Computed values

GGA-PBEsol gives a neutral O interstitial in LaPd₂O₄ (I4₁/a) (28-atom cell) a density of states within about 0.4 eV of the Fermi energy of 0.520 states/eV per atom.

r²SCAN predicts that a Ge-on-C substitution (next to 6 Ti) in HfTiGaC (P3̄m1) (1 in 8) has a density of states within about 0.4 eV of the Fermi energy of 0.361 states/eV per atom.

r2SCAN+rVV10 gives a Re-on-Pt substitution in L12 PtNi₃ (Pm3̄m) (1 in 8) a density of states within about 0.4 eV of the Fermi energy of 1.192 states/eV per atom, a spin polarization P close to the Fermi level of -54.07 %, a total spin magnetic moment of the cell of 19.76 Bohr magnetons and a maximum local spin moment of 0.852 Bohr magnetons.

r2SCAN+SOC gives a neutral Ga antisite on the Hf site in Sc₂HfGa₅ (I4mm) (64-atom cell) a density of states within about 0.4 eV of the Fermi energy of 0.433 states/eV per atom.

GGA-PBEsol predicts that a neutral As interstitial in Pb₂AsI (R3m) (28-atom cell) has a density of states within about 0.4 eV of the Fermi energy of 0.238 states/eV per atom.

TM predicts that Ti₅Al₁₁ (P4mm) has a density of states within about 0.4 eV of the Fermi energy of 0.464 states/eV per atom.

SOGGA gives a C-on-N substitution (site 3 of 5) in InGa₅N₅Sb (P3m1) (1 in 15) a density of states within about 0.4 eV of the Fermi energy of 0.171 states/eV per atom.

HSE predicts that a Cu-on-Co substitution in A15 V₃Co (1 in 8) has a density of states within about 0.4 eV of the Fermi energy of 0.646 states/eV per atom.

optB88-vdW predicts that Ag₉Zn₂Al (P4/mmm) has a density of states within about 0.4 eV of the Fermi energy of 0.288 states/eV per atom.

HSE03 predicts that Bi substituting for Hf (3-fold site) in Hf8C4N (R-3m) (1 in 16) has a density of states within about 0.4 eV of the Fermi energy of 0.344 states/eV per atom.

r²SCAN predicts that a neutral B vacancy in LaRh2PtB (P4/mmm) (30-atom cell) has a density of states within about 0.4 eV of the Fermi energy of 0.512 states/eV per atom.

SCAN+rVV10 predicts that W substituting for Ta (3-fold site) in Ta4AlC3 (P63/mmc) (12.5% W) has a density of states within about 0.4 eV of the Fermi energy of 0.333 states/eV per atom.

SCAN gives a Zr-on-W substitution in ditungsten boride (I4/mcm) (1 in 16) a density of states within about 0.4 eV of the Fermi energy of 0.474 states/eV per atom.

vdW-DF3-opt1 gives a neutral Ag-on-Au antisite in Au2Ag7InSn2 (Amm2) (36-atom cell) a density of states within about 0.4 eV of the Fermi energy of 0.305 states/eV per atom.

GGA-PBEsol predicts that a neutral Ca interstitial in CaPt₃Al₂ (P6/mmm) (36-atom cell) has a density of states within about 0.4 eV of the Fermi energy of 0.286 states/eV per atom.

r2SCAN+rVV10 predicts that a Mn-on-Ti substitution in Ti₂In₅ (P4/mbm) (1 in 8) (remark: doubtful: the cells may be in different spin or electronic states, so their differences needn't come from the stated change) has a density of states within about 0.4 eV of the Fermi energy of 0.485 states/eV per atom and a total spin magnetic moment of the cell of 0.226 Bohr magnetons.

GGA-PBEsol gives a neutral Cr-on-Nb antisite in CrNbCN (P4/mmm) (32-atom cell) a density of states within about 0.4 eV of the Fermi energy of 0.410 states/eV per atom, a spin polarization P close to the Fermi level of 3.11 %, a total spin magnetic moment of the cell of 1.462 Bohr magnetons and a maximum local spin moment of 2.160 Bohr magnetons.

TM predicts that a Cu-on-Rh substitution in MoIr₂Rh (Cmcm) (1 in 8) has a density of states within about 0.4 eV of the Fermi energy of 0.715 states/eV per atom.

HSE predicts that a B-on-P substitution in SrPdP (I4₁md) (1 in 10) has a density of states within about 0.4 eV of the Fermi energy of 0.326 states/eV per atom.

HSE gives Fe substituting for V (6-fold site) in V7Ni6 (R-3m) (1 in 28) a density of states within about 0.4 eV of the Fermi energy of 0.771 states/eV per atom.

r2SCAN+D3(BJ)-ATM gives a Zn-on-Ga substitution (site 1 of 4) in La₂AgGa₁₀ (C2/m) (1 in 40) a density of states within about 0.4 eV of the Fermi energy of 0.267 states/eV per atom.

r²SCAN gives a Fe-on-In substitution in CaLa₂InO (P2/m) (1 in 6) a density of states within about 0.4 eV of the Fermi energy of 0.547 states/eV per atom, a spin polarization P close to the Fermi level of -2.43 %, a total spin magnetic moment of the cell of 1.73 Bohr magnetons and a maximum local spin moment of 3.267 Bohr magnetons.

DFT-LDA predicts that a Co-on-Al substitution (site 2 of 2) in D022 niobium trialuminide (1 in 27) has a density of states within about 0.4 eV of the Fermi energy of 0.383 states/eV per atom, a spin polarization P close to the Fermi level of -13.35 % and a maximum local spin moment of 0.833 Bohr magnetons.

GGA-PBEsol gives a 2D sheet of Ti₂ZrMoTe₈ a density of states within about 0.4 eV of the Fermi energy of 0.597 states/eV per atom, a spin polarization P close to the Fermi level of -2.69 % and a maximum local spin moment of 0.610 Bohr magnetons.